Calculated properties

| formula | system | method | remark | mean initial-state O 1s binding-energy shift (relative to the same atoms without the defect) [eV] |
|---|---|---|---|---|
| low-density a-InGaZnO<sub>4</sub> (ρ = 4.75 g/cm³) | 16 O atoms (those within 4 Å of the defect) at an O vacancy holding one H (charge +1; as H on metal; the missing O was bonded to 2 In and 1 Ga; nearest metals Ga at 1.9 Å, In at 2.4 Å, In at 2.9 Å, Zn at 3.3 Å and Zn at 4.0 Å) | DFT (r2SCAN) | not checked against measurements; a learned potential made the glass; without the cell's charged background, about 0.2 eV higher per unit of positive charge | 0.14 |